At the DFT-HSE06 level, PdPt5Ge3 in #38 (remark: doubtful: the cell and its end members may not have kept one structure) shows a mixing energy relative to Pt2Ge and Pd2Ge in the P-62m structure of -21.61 meV/atom.